Within HSE06@PBE, the (0001) surface of beta-Ge3N4 (P63/m) (6.2 Å film) is found to have a VBM depth below vacuum of 7.07 eV. Within r²SCAN, GaAl3As4 (No. 215) is found to have a mean atomic volume of 22.8 Å³/atom.